Formula & System & Method & Remark & Result \\
\hline
aqueous-phase deprotonation [Fe(NH$_3$)$_2$(H$_2$O)$_4$]²⁺ → [Fe(NH$_3$)$_2$(OH)(H$_2$O)$_2$]⁺ + H⁺ + H$_2$O & - & ωB97M-V/SMD//B3LYP-D4 with no outer waters and a literature proton hydration energy & this method missed its lab check; the method's mean absolute error on like measurements is 4.1 log units & ionisation constant pKa at 25 °C 7.4; standard reaction free energy ΔG° at 25 °C 42.0 kJ mol⁻¹ \\
the aqueous equilibrium [Pd(OH)3(H2O)3]⁺ ⇌ [Pd(OH)4(H2O)2] + H⁺ & - & LC-ωPBE-D3(BJ)/SMD//B3LYP-D4 with no outer waters and a literature proton hydration energy & the same calculation in ωB97M-V/SMD missed its lab check; the method's mean absolute error on like measurements is 4.1 log units & ionisation constant pKa at 25 °C 3.5 \\
[YCl(H$_2$O)$_7$]²⁺(aq) ⇌ [YCl(OH)(H$_2$O)$_6$]⁺(aq) + H⁺(aq) & - & ωB97M-V/C-PCM//B3LYP-D4 with no outer waters and a literature proton hydration energy & the same calculation in ωB97M-V/SMD missed its lab check & ionisation constant pKa at 25 °C 3.3 \\
formation of [Si(C$_3$H$_2$O$_4$)(OH)$_3$]⁻ from aqueous [Si(C$_3$H$_3$O$_4$)(OH)$_3$(H$_2$O)] with release of H$_2$O and H⁺ & ligand, in any protonation state: malonate & ωB97M-V/SMD//B3LYP-D4 with 12 explicit outer waters & this method missed its lab check; the method's mean absolute error on like measurements is 1.6 log units & ionisation constant pKa at 25 °C -0.3; standard reaction free energy ΔG° at 25 °C -1.5 kJ mol⁻¹ \\
aqueous-phase conversion of [Zn(OH)$_3$(H$_2$O)]⁻ to [Zn(OH)$_4$]²⁻ with release of H⁺ & - & r2SCAN-D4/SMD//B3LYP-D4 with 12 explicit outer waters & the same calculation in ωB97M-V/SMD missed its lab check; the method's mean absolute error on like measurements is 2.6 log units & ionisation constant pKa at 25 °C 10.0 \\
formation of [Cu(C$_2$O$_4$)(H$_2$O)]⁻ from aqueous [Cu(C$_2$HO$_4$)(H$_2$O)$_2$] with release of H$_2$O and H⁺ & ligand, in any protonation state: oxalate & PBE0-D3(BJ)/SMD//B3LYP-D4 with 12 explicit outer waters & the same calculation in ωB97M-V/SMD missed its lab check; the method's mean absolute error on like measurements is 2.2 log units & ionisation constant pKa at 25 °C 0.7 \\
dissociation of protonated NH$_2$OH in water (NH$_3$OH⁺ ⇌ NH$_2$OH + H⁺) & ligand, in any protonation state: hydroxylamine & LC-ωPBE-D3(BJ)/SMD//B3LYP-D4 with no outer waters and a literature proton hydration energy & the same calculation in ωB97M-V/SMD missed its lab check; the method's mean absolute error on like measurements is 3.8 log units & ionisation constant pKa at 25 °C 2.9 \\
[Co(C$_3$H$_4$N$_2$)(H$_2$O)$_5$]²⁺(aq) ⇌ [Co(C$_3$H$_4$N$_2$)(OH)(H$_2$O)$_4$]⁺(aq) + H⁺(aq) & ligand, in any protonation state: imidazole & ωB97M-V/SMD//B3LYP-D4 with 12 explicit outer waters & this method missed its lab check; the method's mean absolute error on like measurements is 1.6 log units & ionisation constant pKa at 25 °C 9.3; standard reaction free energy ΔG° at 25 °C 53.0 kJ mol⁻¹ \\
deprotonation of aqueous [Ga(H$_2$O)$_6$]³⁺ to give [Ga(OH)(H$_2$O)$_5$]²⁺ and H⁺ & - & PBE0-D3(BJ)/SMD//B3LYP-D4 with no outer waters and a literature proton hydration energy & the same calculation in ωB97M-V/SMD missed its lab check; the method's mean absolute error on like measurements is 4.1 log units & ionisation constant pKa at 25 °C -2.1 \\
acid dissociation [Zn(SO$_4$)(H$_2$O)$_5$] ⇌ [Zn(SO$_4$)(OH)(H$_2$O)$_4$]⁻ + H⁺ in water & ligand, in any protonation state: sulfate & ωB97M-V/C-PCM//B3LYP-D4 with no outer waters and a literature proton hydration energy & the same calculation in ωB97M-V/SMD missed its lab check & ionisation constant pKa at 25 °C 10.5 \\
dissociation of C$_{10}$H$_{16}$N$_2$O$_8$ into H⁺ and C$_{10}$H$_{15}$N$_2$O$_8$⁻ in aqueous solution & ligand, in any protonation state: ethylenediaminetetraacetate & ωB97M-V/C-PCM//B3LYP-D4 with no outer waters and a literature proton hydration energy & the same calculation in ωB97M-V/SMD missed its lab check & ionisation constant pKa at 25 °C 3.5 \\
acid dissociation [WO(OH)₄(H₂O)]⁻ ⇌ [WO(OH)₅]²⁻ + H⁺ in aqueous solution & - & PBE0-D3(BJ)/SMD//B3LYP-D4 with 12 explicit outer waters & the same calculation in ωB97M-V/SMD missed its lab check; the method's mean absolute error on like measurements is 2.2 log units & ionisation constant pKa at 25 °C 10.2 \\
aqueous-phase conversion of [WF$_6$(OH)]⁻ to [WOF$_6$]²⁻ with release of H⁺ & - & DLPNO-CCSD(T)/CBS//B3LYP-D4 plus ωB97M-V/SMD solvation with no outer waters and a literature proton hydration energy & the same calculation in ωB97M-V/SMD missed its lab check; the method's mean absolute error on like measurements is 4.4 log units & ionisation constant pKa at 25 °C -10.3 \\
dissociation of C$_2$H$_4$O$_2$ into H⁺ and C$_2$H$_3$O$_2$⁻ in aqueous solution & ligand, in any protonation state: acetate & ωB97M-V/SMD//B3LYP-D4 with 12 explicit outer waters plus a DLPNO-CCSD(T) correction found without them & the method's mean absolute error on like measurements is 1.0 log units & ionisation constant pKa at 25 °C 4.3 \\
reaction [Co(OH)(H$_2$O)$_5$]⁺(aq) ⇌ [Co(OH)$_2$(H$_2$O)$_4$](aq) + H⁺(aq) & - & ωB97M-V/SMD//B3LYP-D4 with no outer waters and a literature proton hydration energy & this method missed its lab check; the method's mean absolute error on like measurements is 4.1 log units & ionisation constant pKa at 25 °C 11.4; standard reaction free energy ΔG° at 25 °C 64.9 kJ mol⁻¹ \\
acid dissociation [NbO(C$_2$H$_4$NO$_2$)(OH)$_2$(H$_2$O)] ⇌ [NbO(C$_2$H$_4$NO$_2$)(OH)$_3$]⁻ + H⁺ in water & ligand, in any protonation state: glycinate & ωB97M-V/SMD//B3LYP-D4 with 12 explicit outer waters plus a DLPNO-CCSD(T) correction found without them & the same calculation in ωB97M-V/SMD missed its lab check; the method's mean absolute error on like measurements is 1.9 log units & ionisation constant pKa at 25 °C 5.4 \\